DFT results

Task: estimate the r2SCAN+D3(BJ) result for NaAs3O4I2 [Amm2].
Answer: electron effective mass 0.31 m_0

Task: estimate the HISS result for Lu3Cu3SeS5 [P31m] (remark: doubtful).
Answer: electron effective mass 0.77 m_0

Task: estimate the r2SCAN-L result for C6H9N3S2 [P21] (-1.2% biaxial strain in the (001) plane).
Answer: electron effective mass 2.89 m_0

Q: What does PBEsol give for Tl4MnSnF12 [R-3m] (biaxially strained by +1% in the (0001) plane) (remark: doubtful)?
A: The electron effective mass is 7.91 m_0.

Q: What does r2SCAN give for MgSiN2 [Cm] (remark: doubtful)?
A: The electron effective mass is 0.62 m_0.

Q: What does rVV10 give for C2N2O6S2 [C2/c]?
A: The electron effective mass is 3.10 m_0.

Task: estimate the r2SCAN result for CsBaHgBi [F-43m] (lattice fixed to that of RbBaHgBi).
Answer: electron effective mass 0.18 m_0

Task: estimate the GLLB-SC result for wurtzite CdTe (biaxially strained by +0.8% in the (10-10) plane).
Answer: electron effective mass 0.08 m_0
In experiments on unstrained CdTe (F-43m), the electron mass is 0.11 m_e (density-of-states).

Task: estimate the PBEsol result for ordered GeSe0.5Te0.5 [Cm] (remark: doubtful).
Answer: electron effective mass 0.21 m_0

Q: What does vdW-DF-cx give for layered perovskite Sr2TiO4 (biaxially strained by +1.5% in the (001) plane) (remark: doubtful: the differences between the cells may be largely numerical noise or rounding)?
A: The electron effective mass is 0.61 m_0.

Q: What does HSE06 give for SrSiCl6 [Fm-3m]?
A: The electron effective mass is 0.47 m_0.

Task: estimate the HLE17 result for HgBr [I4/mmm].
Answer: electron effective mass 0.47 m_0

Q: What does PBEsol give for BaSrRhH5 [Imm2] (-2.4% axial strain in the [100] direction)?
A: The electron effective mass is 0.65 m_0.

Task: estimate the LDA result for RbPbBr3 [R-3c] (remark: doubtful: the result may have an error that comes from the set-up or the analysis).
Answer: electron effective mass 0.33 m_0

Q: What does r2SCAN give for InGaAl3P5 [R3m] (+3.6% biaxial strain in the (0001) plane)?
A: The electron effective mass is 0.17 m_0.

Q: What does LDA give for Cs4RbCuSb2 [R-3m] (+1% axial strain in the [1-100] direction) (remark: doubtful: the gap is so narrow that the bands may be inverted)?
A: The electron effective mass is 0.16 m_0.